S substituting for Si at the coincidence interface of tetragonal WSi2(110) with Ti-terminated TiN(111), one solute atom per 0.71 nm², matched at 4:9 surface cells, rotated by 0.2°, TiN strained by 1.2% and 0.4%; RPBE (remark: not checked against measurements; an idealized interface, with no sites tried inside the TiN); lowest segregation energy, referenced to a substitutional site in bulk WSi2 (negative values favour segregation): -1.48 eV
the reaction MoCp2Cl2* → MoCpCl2* + (Cp)* on Mo(110) precovered with 5.7 CH3 per nm², 1.75 nm² cell; harmonic transition-state theory on r²SCAN+rVV10//rev-vdW-DF2 (remark: the same calculation in rev-vdW-DF2 missed its lab check on clean surfaces' barriers; an adsorbed state may be short-lived; no saddle, and the path may rise further; may be too fast, as any rise to the separated fragments isn't counted); decadic logarithm of the forward rate coefficient in s⁻¹ at 200 °C: 7.2; decadic logarithm of the forward rate coefficient in s⁻¹ at 300 °C: 8.3; decadic logarithm of the forward rate coefficient in s⁻¹ at 400 °C: 9.1
monoclinic (P21/c) ZrO2 with Tb on 12.5% of the cation sites and compensating vacancies on 3.12% of the O sites, stress-free, one quasi-random Zr28Tb4O62 cell; r²SCAN+rVV10 (remark: not checked against measurements); bulk modulus (Voigt–Reuss–Hill average): 179 GPa; shear modulus (Voigt–Reuss–Hill average): 84 GPa
CH2C* → CH2* + C* on θ-CuAl2(101) (Al/Cu termination); rev-vdW-DF2 (remark: this method missed its lab check; the surface itself rearranges); barrier height from the adsorbed reactant to the transition state: 1.64 eV
amorphous In-Ga-Zn oxide (In:Ga:Zn = 4:1:1), Ga atom (bonded to 5 O at 1.88 to 1.99 Å), defect-free, quenched sample 5; HSE06 on r²SCAN geometries (remark: such values missed their lab check; a learned potential made the glass); ⁷¹Ga C_Q: 22.2 MHz
orthorhombic TiSi2 (Cmcm, #63), vacancy-mediated Y diffusion, on Ti's site, paired with a vacancy of Ti, axes a < c < b; optB86b-vdW on r²SCAN geometries (remark: not checked against measurements; an upper bound; activation energies built on it missed their lab check); migration barrier within the (010) plane: 5.44 eV; upper bound on the barrier to 3D long-range migration, Em: 6.43 eV; highest saddle-point energy for solute jumps, relative to the most stable solute–vacancy pair: 4.92 eV
hexagonal IrAl3 (P6_3/mmc, #194), unsupported nanowire of diameter 0.46 nm with its axis along [10-10], made, 8 atoms per repeat, as Al6Ir2; PBEsol on rescaled r²SCAN geometries (remark: this method missed its lab check on elements' work functions; partly reconstructed from the ideal cut); work function Φ: 3.58 eV
amorphous In-Zn oxide (In:Zn = 1:5), O atom (bonded to 2 In and 2 Zn; 3.31 Å from the defect) at interstitial H (charge -1; as a hydroxyl; nearest metals Zn at 2.4 Å, Zn at 2.5 Å, Zn at 2.7 Å, Zn at 2.8 Å and In at 2.8 Å); HSE06 on r²SCAN geometries (remark: such values missed their lab check; a learned potential made the glass; it may ionize in a larger cell; metals trap two of the electrons, and in HSE06 such forms are almost never as stable as charge +1; includes a lasting rearrangement of the glass); ¹⁷O quadrupole coupling constant (C_Q): 1.88 MHz
gaseous Cr(CO)4(OH2), name: aquatetracarbonylchromium; r²SCAN-D4//ωB97X-D3(BJ) (remark: not checked against measurements; the double hybrid and the other functionals disagree); IP_vert: 7.70 eV; vertical EA: 0.98 eV
single Mg adatom at a B-type step on Mg(0001); transition-state theory on PBEsol with r²SCAN+rVV10's prefactor (remark: the same calculation in r2SCAN+rVV10 missed its lab check on barriers); single-path rate of adatom descent at the step via the hopping mechanism at 25 °C: 1.3e+10 s⁻¹; single-path rate of adatom descent at the step via the hopping mechanism at 100 °C: 3.5e+10 s⁻¹
TiN(001)/amorphous Ta2O5/TiN(001) with an excess of 5.2 O atoms nm⁻², Ta atom (bonded to 1 N at 1.88 Å and 4 O at 1.90 to 2.04 Å; bonded to the added N; 3.8 Å into the amorphous Ta2O5 from the electrode's outer plane) at N on O's site (2.0 Å into the amorphous Ta2O5 from the electrode's outer plane) in a stack; r²SCAN ΔSCF (remark: atoms' shifts narrowly missed their lab check; one small model of the interface; the oxide's binding energies are probably too high); Ta 4f BE shift vs. TaF5(g) (solid from EF, gas from E_vac): -10.72 eV
(110) surface of aluminum, initially bare, with 17.8 fluorine atoms added per square nanometer, recoil ejection of F from the surface, kick along the outward normal to the F atom, which has 2 F-Al bonds to the surface and is outermost, 0.90 nm² cell at 0 K; PBEsol on r²SCAN geometries (remark: the same calculation in r2SCAN missed its lab check on differences between elements' cohesive energies); energy cost of removing a neutral fluorine atom with all atomic positions fixed: 8.08 eV
oxygen vacancy (V_O) in the vicinity of the SiO2/Ge(001) interface, 2.8 Å into the amorphous SiO2 from interface 2, at a site bonded to 2 Si; HSE (remark: one site in one model); net spin magnetic moment in charge state +2: 0.00 μB; closest Si–Si distance across the vacancy at charge +2: 4.25 Å
supported Zn_3 cluster on a graphene sheet, lowest form found, unreacted with the surface; GGA-PBEsol (remark: the same calculation in r2SCAN+rVV10 missed its lab check); per-atom dissociation energy of the supported cluster into isolated adatoms: 0.19 eV; reaction energy for cluster(N) → cluster(N−1) + isolated adatom, all adsorbed: 0.44 eV; energy per atom above the bulk-metal reference: 1.34 eV; mean adsorption energy per atom relative to free atoms (positive = exothermic): 0.24 eV
rutile SnO2 (P42/mnm), Sc on Sn's site, charge 0, spin 1/2, about Cs symmetry, nucleus: Sc with 6 O at 2.02 to 2.26 Å, part of the defect, 2.26 Å from the atom with the most spin; DD-PBE0 on HSE06 geometries (remark: transition-metal guests' couplings missed their lab check); Fermi contact hyperfine coupling of ⁴⁵Sc: -10.6 MHz; (A∥ − a_iso)/2 for the ⁴⁵Sc nucleus: 0.29 MHz
A-La2O3, substitutional Sb on the La site (Sb_La), net spin 0 μB at charge +2 and 1 μB at charge +1, in a metastable form at charge +1; HISS (remark: one charge is never the lowest (negative U); such values missed their lab check); vertical emission energy for radiative capture of an electron by the defect in charge state +2: 0.14 eV; vertical absorption energy for exciting an electron from the defect at charge +1 to the conduction band: 4.65 eV
Fe5 cluster on Pt(111), unreacted with the surface; r²SCAN+rVV10 (remark: this method missed its lab check; includes a change of the slab's own moment); energy of the heaped or upright form relative to the flat-lying form: 0.87 eV
F at the (20-21)[1-210] symmetric tilt grain boundary in hcp Ru, substituting for Ru, 1.39 solute atoms per nm²; PBEsol + Landauer transport (remark: the same calculation in r2SCAN missed its lab check on pure metals' clean boundaries; may not be converged); solute-induced increase in specific grain boundary resistance: 0.073 fΩ m²; resistance–area product (RA): 0.545 fΩ m²; mean reflection coefficient for electrons: 44.9 %; G/A (Landauer): 0.8233 ×10¹⁵ S/m²
monoclinic ZrO2 (P21/c), Zn on Zr's site, charge -1, spin 1/2, about C1 symmetry, nucleus: Zr with 7 O at 2.02 to 2.33 Å, 4.67 Å from the atom with the most spin; PBEsol on HSE06 geometries (remark: this charge is never the stable one; the isotropic part lacks core polarization); b(⁹¹Zr) (axial hf coupling, A∥ = a + 2b): -1.79 MHz
OH⁻/N(CH3)4⁺ attack on the Si–N bond of Si(OSiH3)(NH2)2–NHSiH3 (SiON cluster model) in water, 3 further explicit waters, etchant at 1 mol/L, its parts already together, associative path; LC-ωPBE-D3(BJ)/SMD//B3LYP-D4 (remark: this method missed its lab check; the change with temperature is unreliable; probably overstates the barrier, as another protonated group would leave first; ωB97M-V's Si-N barriers are far below those from measured etch rates); base-10 logarithm of the per-bond Eyring rate in s⁻¹ at 80 °C and a pre-associated etchant concentration of 1 mol L⁻¹: 2.6
amorphous In-Ga mixed oxide with a molar In-to-Ga ratio of 2:1, In atom (bonded to 7 O at 2.11 to 2.46 Å), defect-free, quenched sample 5; HSE06 on r²SCAN geometries (remark: such values missed their lab check, which had only other elements; a learned potential made the glass); indium-115 quadrupolar coupling C_Q: 129 MHz
monoclinic HfO2(-111) hydroxylated to 2.3 bridged and 2.3 terminal OH groups/nm², C atom (bonded to 3 H and Si; one of 3 alike) of intact adsorbed SiMe3F, coverage 0.76 per nm²; PBEsol ΔSCF on r²SCAN+rVV10 geometries (remark: its lab check passed, but had no case like this; at best metastable, as a reacted form is lower); C 1s binding energy (referenced to the vacuum level of the adsorbate-free surface, calibrated to one measured line): 290.04 eV
amorphous InGaZnO_x (In/Ga/Zn molar ratio 5/1/6), Zn atom (neighbours O at 1.95, 1.97 and 1.98 Å; H at 1.66 Å; nearest metal Zn at 2.92 Å; 1.66 Å from the defect) at an O vacancy holding two H (charge +2; as one H on metal and a hydroxyl; the missing O was bonded to 1 In and 2 Zn; nearest metals Zn at 1.9 Å, Zn at 2.0 Å, In at 2.2 Å, Zn at 2.7 Å and Zn at 3.1 Å); r²SCAN ΔSCF (remark: not checked against measurements; a learned potential made the glass; without the cell's charged background, about 0.2 eV higher per unit of positive charge); Zn 2p core-level shift (CLS) from the mean Zn binding energy in the pristine film: 0.07 eV
elementary step Mo(PF3)6* + * → Mo(PF3)5* + PF3* on Si-terminated Mo5Si3(110); RPBE//rev-vdW-DF2; transition-state level on the energy profile, with the gas-phase reactant as zero: 1.87 eV
cyclopentadienyl adsorbate on Rh(100); optB88-vdW//rev-vdW-DF2 (remark: the same calculation in rev-vdW-DF2 missed its lab check); formation energy ΔEf with respect to gaseous CH4 and H2: 3.24 eV
cerium-doped, cation-deficient Zn0.67Mg0.33O, hexagonal BN-like polymorph with planarity enforced, 4.17% dopant and 4.17% compensating vacancies on cation sites, stress-free, one quasi-random Zn28Mg16Ce2O48 cell; LDA (remark: the same calculation in HSE06 missed its lab check); computed band gap (counting any defect levels): 1.29 eV
ferroelectric Pca21-phase Hf0.5Zr0.5O2 with uncompensated V_O (3.12% of O sites), clamped to the polar phase's (001) plane at -2% biaxial strain, in its own lowest orientation, one quasi-random Hf16Zr16O62 cell; r²SCAN+rVV10; unit-cell volume per cation site: 33.41 Å³; average in-plane normal stress, (σ1 + σ2)/2, tension positive: 0.1 GPa
aqueous cleavage of the Si-O bond of Si(OSi(OH)3)(OH)2-OSi(OH)3 (a cluster model of SiO2) by water (helped by H3PO4), 3 further explicit waters, etchant at 1 mol/L, associative path; r²SCAN-D4/SMD//B3LYP-D4 (remark: this method missed its lab check); ΔG‡(25 °C, largest rise from reactants or any earlier minimum): 67.8 kJ mol⁻¹; log10 of the reaction rate per bond in 1/s from the Eyring equation at 25 °C with 1 M etchant: 0.9
reconstructed amorphous SiO2 with free OH after addition of HCl at 2.8 per nm², recoil ejection of H from the surface, kick along the outward normal to the H atom and not to its ligands, which has 1 H-Cl bond to the surface or its ligands and lies 0.90 Å below the highest atom, 1.45 nm² cell at 0 K; r²SCAN molecular dynamics (remark: not checked against measurements; a learned potential made the glass); estimated outward kinetic energy of the ejected H atom after a recoil of 4.935 eV: 0.09 eV; estimated outward kinetic energy of the ejected H atom after a recoil of 6.825 eV: 2.08 eV
diffusion of the Si vacancy along the coincidence interface of B20 CoSi(001) with O-terminated α-quartz SiO2(0001), matched at 8:7 surface cells, rotated by 0°, SiO2 strained by 2.9% and 1.8%; RPBE (remark: the same calculation in r2SCAN missed its lab check; an idealized interface; the host has moments that may be an artifact; not relaxed in its magnetic state; the interface was relaxed in a higher electronic state); energy change on moving the defect from bulk CoSi to the boundary (negative if energetically favourable): -1.33 eV
N vacancy in the interfacial region of pseudomorphic Al0.5Ga0.5N on GaN(0001), 3.5 Å into the Al0.5Ga0.5N from interface 1, the Ga face, (0001), of GaN against Al0.5Ga0.5N, at a site bonded to 2 Al + 2 Ga; HSE (remark: one site in one model; a metastable level; this method missed its lab check); trap energy ET − Ev in GaN band-edge reference, vertical transition +2 → +1: 1.58 eV; reorganization energy in the final charge state, q = +2 → +1: 1.05 eV; configuration coordinate displacement ΔQ for the +2/+1 transition: 3.3 amu^½ Å
Mo(110)/m-HfO2(010)/Mo(110) stack with 5.6 extra O atoms per nm², O atom (bonded to 1 Mo at 2.01 Å and 2 Hf at 2.03 to 2.05 Å; 2.9 Å from the defect's centre; 1.9 Å into the monoclinic HfO2(010) from the electrode's outer plane) at N on O's site (1.7 Å into the monoclinic HfO2(010) from the electrode's outer plane) in a stack; LAK ΔSCF on r²SCAN geometries (remark: atoms' shifts narrowly missed their lab check; one small model of the interface); ΔBE (O 1s, same atom, with defect minus without): -0.11 eV